First-principles data

Q: What does r2SCAN+U give for A-site-ordered perovskite Fe$_{4}$Cu$_{3}$DyO$_{12}$?
A: The per-atom electron population of the occupied Dy(5d) states is 1.1, the mean energy of the filled dysprosium 5d states measured from the valence band edge is -3.22 eV, the per-atom electron population of the occupied Cu(3d) states is 9.1, the mean energy of the filled copper 3d states measured from the valence band edge is -3.95 eV, the per-atom electron population of the occupied Fe(3d) states is 5.6 and the mean energy of the filled iron 3d states measured from the valence band edge is -5.51 eV.

Task: estimate the DFT (r2SCAN) result for the 99Ru Mössbauer effect in tetragonal intermetallic Sc$_{2}$RuBi (P4/mmm, no. 123).
Answer: Ru Mössbauer isomer shift with respect to ruthenium metal -0.01 mm/s, Ru quadrupole coupling constant 0.56 mm/s, EFG V$_{zz}$ (Ru) 7.26 ×10²¹ V/m² and electric field gradient asymmetry η at the ruthenium nucleus 0.00

Task: estimate the r2SCAN+U result for rhombohedral potassium lithium uranium oxide KLi$_{6}$UO$_{6}$ (R-3m, no. 166).
Answer: bulk-to-shear modulus ratio 2.08, longitudinal sound velocity 5.76 km/s, v$_{t}$ 3.12 km/s, average speed of sound 3.48 km/s, Debye temperature 466 K and minimum lattice thermal conductivity 1.4 W/mK

Q: What does DFT (r2SCAN) give for NiZr6Cl15 (Im-3m) (remark: metallic, and in good metals electrons carry most of the heat)?
A: The bulk-to-shear modulus ratio is 1.58, the longitudinal sound velocity is 4.17 km/s, the v$_{t}$ is 2.44 km/s, the average speed of sound is 2.71 km/s, the Debye temperature is 277 K and the minimum lattice thermal conductivity is 0.60 W/mK.

Task: estimate the DFT (r2SCAN) result for orthorhombic intermetallic Ta$_{3}$Ru (Immm, no. 71).
Answer: bulk modulus B 238 GPa

Task: estimate the r2SCAN shifted to the HSE06 gap result for monoclinic lithium chromium plutonium sulfide Li$_{3}$Cr$_{2}$PuS$_{6}$ (C2/m, no. 12).
Answer: n (λ = 589 nm, E nearly ⊥ ab) 2.59, refractive index at 589 nm in a direction 9° from the a axis 2.91 and index of refraction along b at a wavelength of 589 nm 3.15

Task: estimate the DFT (r2SCAN) result for tetragonal intermetallic Pd$_{2}$AuZn$_{4}$ (I4/mmm, no. 139).
Answer: mean Bader basin volume V$_{Bader}$ of Pd 18.3 Å³, mean Bader basin volume V$_{Bader}$ of Au 20.7 Å³ and mean Bader basin volume V$_{Bader}$ of Zn 13.3 Å³

Task: estimate the r2SCAN+rVV10 result for monoclinic HfPbK2Te4 (P2/m).
Answer: mean Bader basin volume V$_{Bader}$ of K 22.7 Å³, mean Bader basin volume V$_{Bader}$ of Pb 26.8 Å³, mean Bader basin volume V$_{Bader}$ of Hf 15.8 Å³ and mean Bader basin volume V$_{Bader}$ of Te 47.0 Å³

Q: What does hybrid DFT (HSE06) give for monoclinic C7H6AgN5 (P21/c)?
A: The calculated minimum direct band gap is 3.86 eV and the calculated E$_{g}$ (with SOC) is 3.85 eV.

Q: What does DFT (r2SCAN) give for hexagonal rhenium diboride?
A: The visible transmittance T$_{vis}$ at a film thickness of 10 nm is 27 %, the bandwidth of hyperbolic dispersion is 0.28 eV and the mean imaginary dielectric constant ε₂ due to interband transitions at wavelengths of 800 to 2500 nm is 1.0.

Task: estimate the hybrid DFT (HSE06) result for triclinic sodium titanium oxide NaTi$_{4}$O$_{8}$ (P-1, no. 2).
Answer: largest sphere-integrated Ti moment magnitude 0.59 μ_B

Task: estimate the r2SCAN+U result for monoclinic Fe$_{2}$PO$_{4}$Cl (C2/c, no. 15).
Answer: mean Bader basin volume V$_{Bader}$ of Fe 10.4 Å³, mean Bader basin volume V$_{Bader}$ of P 2.8 Å³, mean Bader basin volume V$_{Bader}$ of O 14.7 Å³ and mean Bader basin volume V$_{Bader}$ of Cl 26.5 Å³

Q: What does DFT (r2SCAN) give for ThRuH3 (Cmcm)?
A: The volume per atom is 11 Å3/atom.

Q: What does r2SCAN + spin-orbit coupling give for rhombohedral cesium hexafluoroniobate (CsNbF$_{6}$) (R-3, no. 148)?
A: The spin splitting of the valence band is 0.00 meV, the valence-band linear Rashba/Dresselhaus spin-splitting coefficient is 0.00 eV Å, the spin-orbit split-off energy of the conduction band is 0.13 eV, the spin splitting of the conduction band is 0.00 meV and the coefficient α of the linear-in-k spin splitting in the conduction band is 0.00 eV Å.

Q: What does DFT (r2SCAN) give for tetragonal barium calcium silicide BaCa$_{4}$Si$_{3}$ (P4/mmm, no. 123)?
A: The mean Bader charge on barium atoms is 1.16 e, the mean Bader charge on calcium atoms is 1.30 e and the mean Bader charge on silicon atoms is -2.12 e.

Q: What does hybrid DFT (HSE06) give for triclinic gold aluminum telluride AuAlTe$_{2}$ (P1, no. 1)?
A: The calculated minimum direct band gap is 1.78 eV, the calculated E$_{g}$ (with SOC) is 1.56 eV and the calculated smallest direct gap including spin–orbit coupling (SOC) is 1.67 eV.

Task: estimate the DFT (r2SCAN) result for Er2Au (Pnma).
Answer: mean Bader charge on erbium atoms 1.37 e and mean Bader charge on gold atoms -2.74 e

Task: estimate the r2SCAN+rVV10 result for monoclinic thallium neptunium plutonium sulfide Tl$_{2}$NpPuS$_{4}$ (P2/m, no. 10).
Answer: n-type DOS effective mass 8.2 mₑ, conduction-band effective DOS at room temperature 5.9e+20 per cm³, separation between the lowest conduction band and the next one of the same spin 0.06 eV, effective mass (holes) 1.1 mₑ, hole density-of-states effective mass 2.1 mₑ and valence band effective density of states N$_{v}$ at room temperature 7.5e+19 per cm³

Q: What does r2SCAN + spin-orbit coupling give for monoclinic C$_{12}$H$_{10}$Cl$_{2}$N$_{2}$ (P2$_{1}$/c, no. 14)?
A: The spin splitting of the valence band is 0.00 meV, the valence-band linear Rashba/Dresselhaus spin-splitting coefficient is 0.00 eV Å, the spin splitting of the conduction band is 0.00 meV and the coefficient α of the linear-in-k spin splitting in the conduction band is 0.00 eV Å.

Q: What does DFT (r2SCAN) give for tetragonal strontium silver arsenide SrAg$_{4}$As$_{2}$ (P4$_{2}$/mnm, no. 136)?
A: The per-atom electron population of the occupied Ag(4d) states is 9.9, the occupied Ag 4d band center relative to the Fermi level is -4.89 eV, the per-atom electron population of the occupied As(4s) states is 1.8, the occupied As 4s band center relative to the Fermi level is -11.05 eV, the per-atom electron population of the occupied As(4p) states is 4.4 and the occupied As 4p band center relative to the Fermi level is -2.88 eV.

Q: What does r2SCAN+U give for orthorhombic strontium manganese oxide Sr$_{4}$Mn$_{3}$O$_{10}$ (Cmce, no. 64)?
A: The net spin moment is 0.0 μB per atom.

Task: estimate the r2SCAN+U result for orthorhombic Sr$_{2}$Cr$_{2}$F$_{10}$·H$_{2}$O (Cmce, no. 64).
Answer: per-atom electron population of the occupied F(2p) states 5.7 and mean energy of the filled fluorine 2p states measured from the valence band edge -3.46 eV

Task: estimate the r2SCAN+rVV10 result for orthorhombic sodium strontium bromide Na$_{5}$SrBr$_{7}$ (Cmcm, no. 63).
Answer: E$_{f}$ -1.9 eV/atom

Task: estimate the DFT (r2SCAN) result for monoclinic strontium indium germanide Sr$_{2}$In$_{3}$Ge (Cm, no. 8).
Answer: Re ε$_{r}$ at 633 nm wavelength 8.0 and ε″(633 nm) 25

Task: estimate the DFT (r2SCAN) result for monoclinic barium copper plutonium oxide BaCuPuO$_{5}$ (C2/c, no. 15).
Answer: volume per atom 16 Å3/atom

Q: What does DFT (r2SCAN) give for Na2TiSnF8 (Cmmm)?
A: The per-atom electron population of the occupied F(2p) states is 5.6 and the mean energy of the filled fluorine 2p states measured from the valence band edge is -4.54 eV.

Task: estimate the DFT (r2SCAN) result for YPtAl (P21/m).
Answer: volume per atom 20 Å3/atom

Task: estimate the DFT (r2SCAN) result for trigonal LaYP$_{2}$O$_{8}$ (P-3m1, no. 164).
Answer: P–O nearest-neighbor distance 1.52 Å, Y–O nearest-neighbor distance 2.23 Å and La–O nearest-neighbor distance 2.58 Å

Q: What does DFT (r2SCAN) give for Sc6SbSe4 (Cmcm)?
A: The EFG V$_{zz}$ (Sb) is -8.44 ×10²¹ V/m², the electric field gradient asymmetry η at the antimony nucleus is 0.89, the Sb quadrupolar coupling magnitude is 111 MHz and the highest zero-field quadrupole resonance frequency of the Sb nuclei is 29.8 MHz.

Task: estimate the DFT (r2SCAN) result for ScMgHfFe (P4mm).
Answer: E$_{f}$ 0.0 eV/atom

Q: What does hybrid DFT (HSE06) give for orthorhombic chlorine (Cl) (Cmce, no. 64)?
A: The calculated minimum direct band gap is 3.80 eV and the calculated E$_{g}$ (with SOC) is 3.80 eV.

Task: estimate the r2SCAN+rVV10 result for trigonal cesium strontium cadmium bromide Cs$_{3}$SrCd$_{2}$Br$_{9}$ (P-3m1, no. 164).
Answer: volume per atom 36 Å3/atom